DFT results

When the gas-phase reaction SiMe2(OMe)2 + NH3 → SiMe2(NH2)(OMe) + MeOH is calculated with transition-state theory on r²SCAN-D4//PBE0-D3(BJ) (remark: not checked against measurements; the barrier from the reactants' complex may be much higher), the log10 of the pseudo-first-order rate coefficient (s⁻¹) at 200 °C under 100 Pa of the co-reactant is -11.4, the log10 of the pseudo-first-order rate coefficient (s⁻¹) at 300 °C under 100 Pa of the co-reactant is -9.0 and the log10 of the pseudo-first-order rate coefficient (s⁻¹) at 400 °C under 100 Pa of the co-reactant is -7.3.

When the aqueous cleavage of the Si-Si bond of SiH2F-SiH3 (a cluster model of silicon) by water (3 further explicit waters, in pure water, an alternative to the lowest path found, associative path) is calculated with DLPNO-CCSD(T)/CBS//B3LYP-D4 plus ωB97M-V/SMD solvation (remark: this method missed its lab check), the free energy of activation ΔG_act (25 °C, max. rise from reactants or any prior minimum) is 106.3 kJ mol⁻¹.